[HSE] La1 S2 Sc1 Se1 (Pnma): magnetic moment per atom = 0.00 Bohr magnetons per atom
[r²SCAN] Hf3 K1 N4 (R-3m), (0001)-oriented surface, slab: large: DFT-r2SCAN CO adsorption energy = -0.48 eV
[HSE] As2 O11 Ti3 (C2/c), neutral oxygen vacancy: ΔM_tot per vacancy = 0.00 μ_B
[a learned potential, on a structure that the potential relaxed and DFT didn't] Mg2 Ni6 Tm3 (Im-3m): V_MLIP (MLIP-relaxed geometry, not DFT-relaxed) = 16.35 Å³/atom, formation energy from a machine-learning potential on its own relaxed structure without DFT relaxation = -0.339 eV atom⁻¹, ML-potential decomposition energy (negative if stable, structure relaxed by the potential and not by DFT) = 45 meV/atom